DFT results

Compound & Space group & System & Functional & Remark & Result \\
\hline
orthorhombic GeO$_8$Si$_2$Ti & Immm & (100)-plane biaxial strain: +1% & rigid-ion Morse (force field) & - & E$_{strained}$ − E$_{unstrained}$ 2.520 meV per atom; mean in-plane stress σ$_∥$ (positive = tensile) 4.271 GPa \\
paraelectric LiNbO$_3$ & R$\bar{3}$c & -3% equibiaxial strain in (11$\bar{2}$0), other strain components zero & PET-OMAD-S (machine-learned potential) & - & E$_{strained}$ − E$_{unstrained}$ 22.44 meV per atom; mean in-plane stress σ$_∥$ (positive = tensile) -12.11 GPa \\
Mg2PCl & R3m & +2.4% biaxial strain in the (0001) plane & DFT-PBE & - & E$_{strained}$ − E$_{unstrained}$ 8.252 meV per atom; mean in-plane stress σ$_∥$ (positive = tensile) 2.063 GPa \\
tetragonal HfO$_4$Si & I$\bar{4}$m2 & (001)-plane biaxial strain: -0.75% & SevenNet-l3i5 (machine-learned potential) & - & E$_{strained}$ − E$_{unstrained}$ 1.165 meV per atom; mean in-plane stress σ$_∥$ (positive = tensile) -2.168 GPa \\
T2-Al$_2$C$_2$Mg & P$\bar{3}$m1 & -2.4% equibiaxial strain in (11$\bar{2}$0), other strain components zero & DFT (LDA) & - & E$_{strained}$ − E$_{unstrained}$ 14.98 meV per atom; mean in-plane stress σ$_∥$ (positive = tensile) -9.334 GPa \\
TiO2 & P3221 & +2.4% biaxial strain in the (0001) plane, other dimensions held & DFT-PBEsol & doubtful: it includes the strain energy of another functional's geometry & E$_{strained}$ − E$_{unstrained}$ 21.14 meV per atom \\
zinc-blende BP & F-43m & -1.5% biaxial strain in the (111) plane & DFT-PBE & - & E$_{strained}$ − E$_{unstrained}$ 7.526 meV per atom; mean in-plane stress σ$_∥$ (positive = tensile) -7.055 GPa \\
Ba2ZrTiO6 & Fm-3m & +1.5% uniaxial strain along [110] & DFT-PBEsol & - & E$_{strained}$ − E$_{unstrained}$ 2.411 meV per atom; tension-positive uniaxial stress 3.777 GPa \\
trigonal Ge$_3$Si$_2$Sn & P3m1 & +0.8% axial strain in the [1$\bar{1}$00] direction & GFN1-xTB (tight binding) & - & E$_{strained}$ − E$_{unstrained}$ 0.400 meV per atom; tension-positive uniaxial stress 0.665 GPa \\
orthorhombic ordered Ge$_{0.25}$Si$_{0.75}$O$_2$ & Cmmm & (001)-plane biaxial strain: +3% & rigid-ion Morse (force field) & - & E$_{strained}$ − E$_{unstrained}$ 18.04 meV per atom; mean in-plane stress σ$_∥$ (positive = tensile) 10.25 GPa \\
Co$_{6}$YCeB$_{4}$ & #191 & biaxially strained by +1.5% in the (0001) plane & DFT-PBEsol & doubtful & E$_{strained}$ − E$_{unstrained}$ 4.721 meV per atom \\
tetragonal ordered CdSe$_{0.5}$Te$_{0.5}$ & P$\bar{4}$m2 & (001)-plane biaxial strain: -2.4% & PBE+D3(BJ) & - & E$_{strained}$ − E$_{unstrained}$ 4.563 meV per atom; mean in-plane stress σ$_∥$ (positive = tensile) -0.988 GPa \\
monoclinic PtS$_2$Se$_2$Zr & C2/m & (100)-plane biaxial strain: +0.5% & CHGNet 0.3.0+D3(BJ) (machine-learned potential) & - & E$_{strained}$ − E$_{unstrained}$ 0.200 meV per atom; mean in-plane stress σ$_∥$ (positive = tensile) 0.276 GPa \\
orthorhombic tridymite (O$_2$Si) & C222$_1$ & +1% axial strain in the [100] direction & MACE-MPA-0 (machine-learned potential) & - & E$_{strained}$ − E$_{unstrained}$ 0.325 meV per atom; tension-positive uniaxial stress 0.659 GPa \\
monoclinic Ga$_2$In$_4$P$_3$Sb$_3$ & Cm & (001)-plane biaxial strain: -0.8% & DFT-PBEsol & - & E$_{strained}$ − E$_{unstrained}$ 1.071 meV per atom; mean in-plane stress σ$_∥$ (positive = tensile) -0.746 GPa \\
orthorhombic CN$_7$Ti$_8$ & Cmmm & (001)-plane biaxial strain: +3% & PET-OMat-S (machine-learned potential) & - & E$_{strained}$ − E$_{unstrained}$ 28.29 meV per atom; mean in-plane stress σ$_∥$ (positive = tensile) 14.49 GPa \\
enargite AsCu$_3$S$_4$ & - & (001)-plane biaxial strain: +0.75% & vdW-DF2 & - & E$_{strained}$ − E$_{unstrained}$ 0.939 meV per atom; mean in-plane stress σ$_∥$ (positive = tensile) 0.894 GPa \\
trigonal ordered Mg$_{0.25}$Zn$_{0.75}$O & P3m1 & (0001)-plane biaxial strain: +2.4% & rigid-ion Morse (force field) & - & E$_{strained}$ − E$_{unstrained}$ 5.931 meV per atom; mean in-plane stress σ$_∥$ (positive = tensile) 2.863 GPa \\
monoclinic AlGa$_5$N$_6$ & Cm & (100)-plane biaxial strain: +1.5% & GFN1-xTB (tight binding) & - & E$_{strained}$ − E$_{unstrained}$ 3.504 meV per atom; mean in-plane stress σ$_∥$ (positive = tensile) 2.857 GPa \\
CrFePtNi & Pmm2 & +1.5% biaxial strain in the (100) plane, other dimensions held & MACE-MPA-0 (machine-learned potential) & - & E$_{strained}$ − E$_{unstrained}$ 6.829 meV per atom; mean in-plane stress σ$_∥$ (positive = tensile) 5.501 GPa \\
Fe2S3 & R-3c & +1.5% uniaxial strain along [0001] & DFT-PBE & - & E$_{strained}$ − E$_{unstrained}$ 1.780 meV per atom; tension-positive uniaxial stress 2.415 GPa \\
tetragonal AsGa$_3$Sb$_2$ & I$\bar{4}$m2 & (001)-plane biaxial strain: +3% & DFT (LDA) & doubtful & E$_{strained}$ − E$_{unstrained}$ 13.05 meV per atom \\
rhombohedral BaO$_3$Ti & - & -4.5% axial strain in the [0001] direction & rigid-ion Morse (force field) & doubtful & E$_{strained}$ − E$_{unstrained}$ 26.49 meV per atom; tension-positive uniaxial stress -14.78 GPa \\
monoclinic Mo$_3$S$_4$Se$_4$W & Pm & (001)-plane biaxial strain: -1% & PET-OMAD-S+D3(BJ) (machine-learned potential) & - & E$_{strained}$ − E$_{unstrained}$ 2.947 meV per atom; mean in-plane stress σ$_∥$ (positive = tensile) -2.728 GPa \\
trigonal FeNiPt & P3m1 & (0001)-plane biaxial strain: -0.5% & MACE-MPA-0 (machine-learned potential) & - & E$_{strained}$ − E$_{unstrained}$ 0.772 meV per atom; mean in-plane stress σ$_∥$ (positive = tensile) -1.893 GPa \\
AlI$_3$ & - & 2D sheet, biaxial strain ε$_∥$ = +1% & PET-MAD-S 1.6 (machine-learned potential) & - & E$_{strained}$ − E$_{unstrained}$ 1.216 meV per atom; mean in-plane stress (σ$_{xx}$ + σ$_{yy}$)/2 (negative in compression) 0.357 N/m \\
cubic Cs3Sb & Fm-3m & +1.6% biaxial strain in the (110) plane & DFT-PBE & - & E$_{strained}$ − E$_{unstrained}$ 1.489 meV per atom; mean in-plane stress σ$_∥$ (positive = tensile) 0.298 GPa \\
HfSnS2Te2 & - & sheet, +3% uniaxial strain in its plane, at right angles to a shortest lattice vector, other dimensions held & PET-OMat-S (machine-learned potential) & - & E$_{strained}$ − E$_{unstrained}$ -0.815 meV per atom; 2D uniaxial stress σ (positive in tension) -0.271 N/m \\
monoclinic PtS$_4$Zr & P2/m & (100)-plane biaxial strain: -1.6% & r2SCAN+D3(BJ)-ATM & - & E$_{strained}$ − E$_{unstrained}$ 5.095 meV per atom; mean in-plane stress σ$_∥$ (positive = tensile) -2.485 GPa \\
trigonal PSe & P$\bar{3}$m1 & +1.5% axial strain in the [11$\bar{2}$0] direction & PBE+D3(BJ) & - & E$_{strained}$ − E$_{unstrained}$ 1.398 meV per atom; tension-positive uniaxial stress 1.586 GPa \\
cubic PtSiZr & F$\bar{4}$3m & -1.5% equibiaxial strain in (001), other strain components zero & DFT (LDA) & - & E$_{strained}$ − E$_{unstrained}$ 10.65 meV per atom; mean in-plane stress σ$_∥$ (positive = tensile) -6.261 GPa \\
rhombohedral HgSTeZn & R3m & +1.5% axial strain in the [11$\bar{2}$0] direction & DFT-PBE & - & E$_{strained}$ − E$_{unstrained}$ 0.505 meV per atom; tension-positive uniaxial stress 0.480 GPa \\